compound & space group & system & theory & computed E$_{g}$ (direct) [eV] & observed \\
\hline
zinc-blende CdSe & F-43m & -1.5% biaxial strain in the (111) plane & GW (G0W0 from PBE) & 1.254 & unstrained CdSe (sphalerite, F-43m): band gap = 1.7 eV (300 K, direct) \\
indium monoantimonide & - & with the lattice vectors of GaSb & PW91 & 0.489 & unstrained InSb (zincblende, F-43m): band gap = 0.17 eV (300 K) \\